Computed values

formula, symmetry, case, theory, remark, result
SrPd5Bi2, #71, "(001) facet, 11.5 Å slab", optB86b-vdW, -, electronic density of states near the Fermi level (within about 0.2 eV) 0.740 states/eV per atom
CaAg3In, #107, "(100) facet, 6.2 Å slab", rev-vdW-DF2, -, electronic density of states near the Fermi level (within about 0.2 eV) 0.599 states/eV per atom
Sc4Pd2Al, #166, "(0001) facet, 22.0 Å slab", WC, -, electronic density of states near the Fermi level (within about 0.2 eV) 0.764 states/eV per atom
AgCu3, P4/mmm, "(110) surface, 3.8 Å film", HSE12, doubtful, electronic density of states near the Fermi level (within about 0.2 eV) 0.190 states/eV per atom
CTa2, -, "(11-20) film, about 8 Å thick, with Sc for the outermost Ta", LDA, -, electronic density of states near the Fermi level (within about 0.2 eV) 0.887 states/eV per atom
Mg2YAg, -, "(110) surface slab, thickness ≈ 7 Å", r²SCAN, -, electronic density of states near the Fermi level (within about 0.2 eV) 0.812 states/eV per atom
B31 NiSi, -, "(001) facet, 8.3 Å slab", vdW-DF2, -, electronic density of states near the Fermi level (within about 0.2 eV) 0.507 states/eV per atom
W5Ag2, C2/m, "(100) surface, 9.2 Å film", r²SCAN, -, electronic density of states near the Fermi level (within about 0.2 eV) 0.585 states/eV per atom
Ti4In, -, "(010) surface slab, ~8 Å thick ({001} of the parent tetragonal lattice)", GGA-PBEsol, "doubtful: the cells may be in different spin or electronic states, so their differences needn't come from the stated change", electronic density of states near the Fermi level (within about 0.2 eV) 1.813 states/eV per atom
Zr8Au, #139, "(110) facet, 13.5 Å slab", HSE, -, electronic density of states near the Fermi level (within about 0.2 eV) 1.113 states/eV per atom
ScHfIr2, #123, "(110) facet, 6.6 Å slab", optB88-vdW, -, electronic density of states near the Fermi level (within about 0.2 eV) 0.625 states/eV per atom
TaNiSi, #189, -, BEEF-vdW, -, electronic density of states near the Fermi level (within about 0.2 eV) 0.742 states/eV per atom
SrNi2Ge, #166, -, HISS, -, electronic density of states near the Fermi level (within about 0.2 eV) 0.425 states/eV per atom; mean Fermi velocity ⟨v_F⟩ 7.085 10⁵ m/s
TaRu5Si4, P4/mmm, "(110) surface, 8.2 Å film", vdW-DF-C09, -, electronic density of states near the Fermi level (within about 0.2 eV) 0.477 states/eV per atom
Nb4Pt, #12, -, SOGGA, -, electronic density of states near the Fermi level (within about 0.2 eV) 0.837 states/eV per atom
WO2, #225, "(110) facet, 8.6 Å slab", rVV10, -, electronic density of states near the Fermi level (within about 0.2 eV) 0.970 states/eV per atom
LaPdNiSb2, P4/nmm, -, GGA-PBEsol, -, electronic density of states near the Fermi level (within about 0.2 eV) 0.401 states/eV per atom
LiMgPdSn, #216, "(110) facet, 9.1 Å slab", r²SCAN+rVV10, -, electronic density of states near the Fermi level (within about 0.2 eV) 0.317 states/eV per atom
Cu7Al3, C2/m, -, LDA, -, electronic density of states near the Fermi level (within about 0.2 eV) 0.259 states/eV per atom
MgZr6Bi2, #189, "(10-10) facet, 20.2 Å slab", r²SCAN, -, electronic density of states near the Fermi level (within about 0.2 eV) 0.830 states/eV per atom
CaPtAs, P-6m2, -, r²SCAN, -, electronic density of states near the Fermi level (within about 0.2 eV) 0.481 states/eV per atom
VRu3, P63/mmc, "(10-10) surface, 4.7 Å film", GGA-PBEsol, -, electronic density of states near the Fermi level (within about 0.2 eV) 1.460 states/eV per atom
Mo2AlC, #160, "(11-20) facet, 4.5 Å slab", GGA-PBEsol, -, electronic density of states near the Fermi level (within about 0.2 eV) 0.784 states/eV per atom
Cd2SeTe, #129, -, GGA-PBEsol, -, electronic density of states near the Fermi level (within about 0.2 eV) 0.337 states/eV per atom